First-principles data

Fe8Mo2TiW (P3m1, No. 156) by PBEsol (remark: doubtful: it includes the strain energy of another functional's geometry) => alloy formation enthalpy from the P3m1 parent compounds TiMo3Fe8 and TiW3Fe8 -0.274 meV/atom